- AlBN2 [P3m1], +4.5% shear strain between [11-20] and [1-100]: PBEsol on HSE06 bands with spin–orbit coupling directionally averaged electron mobility at room temperature 107.8 cm² V⁻¹ s⁻¹
- MgV₂Br₆ [C2/m], lattice parameters set to MgV₂Cl₆ values: DFT (r2SCAN) maximum spin magnetic moment on a single atom 2.641 μ_B
- YScAl₄ [F4̄3m]: DFT-PBEsol volume per atom 18.8 Å^3/atom
- KTaO₃ [Cmmm]: DFT-PBEsol shear modulus (VRH average) 63.78 GPa, polycrystalline Young's modulus (Hill) 166.4 GPa, energy per atom referenced to the Pm3̄m structure 40.78 meV atom⁻¹, VRH Poisson's ratio 0.304, v_L (polycrystal) 5.833 km/s; vs experimental value: KTaO3 (Pm-3m): shear modulus = 124 GPa, Young's modulus = 316 GPa, Poisson's ratio = 0.27
- CaTiPt₂Al [I4̄m2]: DFT-PBEsol ΔE_f -0.90 eV/atom
- NaLiSn₂Br₆ [R3]: DFT-PBEsol frequency of the lowest Γ-point optical mode (negative values denote imaginary frequencies) 39.58 1/cm, orientationally averaged electronic relative permittivity ε_r,∞ 4.844, n_avg (long-wavelength limit, mean over directions) 2.201, optical birefringence (extraordinary minus ordinary) 0.001
- YMoGe [P4/nmm]: DFT-PBEsol calculated bandgap 0.00 eV
- CaZn₃ [Pm3̄m]: HSEsol density of electronic states g(E) within roughly 0.2 eV on either side of the Fermi level 0.421 states/eV per atom, average Fermi velocity 9.048 10⁵ m/s
- KAgCl₂ [R3̄m], lattice parameters set to KAuCl₂ values: hybrid DFT (HSE06) calculated smallest valence-to-conduction band gap at the same k-point 5.415 eV
- Ta₃W₂Ru [Cmm2]: r2SCAN+rVV10 density of electronic states g(E) within roughly 0.2 eV on either side of the Fermi level 0.753 states/eV per atom
- Zn2Ga3AlO8 [R-3m], +1.5% biaxial strain in the (0001) plane: DFT (r2SCAN) strain-induced change in total energy 5.764 meV atom⁻¹, mean biaxial stress (tension positive) 5.975 GPa
- Lu4O [Pm-3m]: hybrid DFT (HSE06) density of electronic states g(E) within roughly 0.2 eV on either side of the Fermi level 1.020 states/eV per atom
- Hf₃ZrO [Pm3̄m]: DFT-PBEsol (remark: without LO-TO splitting) highest phonon wavenumber at q = 0 (without LO–TO splitting) 457 1/cm
- Li₂HgSiSe₄ [I4̄2m]: PET-OMAD-S (machine-learned potential) stiffness matrix element C44 12.78 GPa, VRH Poisson's ratio 0.331, v_L (polycrystal) 3.303 km/s, transverse sound velocity v_t of the polycrystalline aggregate 1.661 km/s, elastic Debye temperature θ_D 193.6 K
- La₂Ru₂GeSi [P4mm]: PET-OMAD-S (machine-learned potential) stiffness matrix element C44 13.95 GPa, VRH Poisson's ratio 0.330, v_L (polycrystal) 4.091 km/s, transverse sound velocity v_t of the polycrystalline aggregate 2.059 km/s, elastic Debye temperature θ_D 248.4 K
- Rb₂BeO₂ [I4/mmm]: MACE-MPA-0 (machine-learned potential) shear modulus (VRH average) 8.17 GPa, polycrystalline Young's modulus (Hill) 21.94 GPa, stiffness matrix element C11 36.42 GPa, stiffness matrix element C12 13.35 GPa, stiffness matrix element C13 15.52 GPa, stiffness matrix element C33 49.86 GPa
- Rb3SO4F [P-43m]: mBJ calculated bandgap 8.46 eV
- Cu₄ZnAl [C2/m], (100) plane strained biaxially by -1.5%: DFT-PBEsol frequency of the lowest Γ-point optical mode (negative values denote imaginary frequencies) 129.5 1/cm
- Sc₄TiO₄ [I4/m]: DFT-PBEsol (remark: without LO-TO splitting) highest phonon wavenumber at q = 0 (without LO–TO splitting) 499 1/cm
- TaMo3Ni2 [Fmm2]: BEEF-vdW ΔE_f 0.01 eV/atom
- In₅GaAsPSb₄ [Cm], +1% strain along [100], no Poisson relaxation: DFT (LDA) strain-induced change in total energy 0.735 meV atom⁻¹, stress along the uniaxial loading direction (positive for tension) 0.780 GPa
- IrNi [P4/mmm]: DFT-PBEsol volume per atom 12.3 Å^3/atom
- Ta₄GaAlC₂ [P6̄m2]: hybrid DFT (HSE06) (remark: doubtful: it includes the strain energy of another functional's geometry) ΔE_f -0.66 eV/atom
- Sn₅Ge₄C₃ [Cm]: DFT-PBEsol ΔE_f 0.45 eV/atom
- Nb₄Si₃GeSe₄ [I4̄2m]: r2SCAN+D3(BJ) ΔE_f -0.72 eV/atom
- AlB2P2As [I-4m2], +1% biaxial strain in the (001) plane: DFT (LDA) calculated bandgap 0.54 eV
- Ba₂Cu [I4/mmm]: DFT (r2SCAN) density of electronic states g(E) within roughly 0.2 eV on either side of the Fermi level 0.818 states/eV per atom, average Fermi velocity 4.105 10⁵ m/s
- RbKBr₂F₂ [Cmcm]: DFT (r2SCAN) orientationally averaged electronic relative permittivity ε_r,∞ 2.679, n_avg (long-wavelength limit, mean over directions) 1.637
- Ti3Ru [Immm], on the lattice of Zr3Ru: SCAN+rVV10 density of electronic states g(E) within roughly 0.2 eV on either side of the Fermi level 1.195 states/eV per atom, average Fermi velocity 1.983 10⁵ m/s
- MgHfCu₄Zn₂ [P4/mmm]: MACE-MPA-0 (machine-learned potential) bulk modulus B 102 GPa
- AgAlSiTeSe₃ [P1]: PET-OMAD-S (machine-learned potential) ΔE_f -0.42 eV/atom
- SnSi7C2Ge6 [Imm2]: MACE-MPA-0 (machine-learned potential) elastic Debye temperature θ_D 319.1 K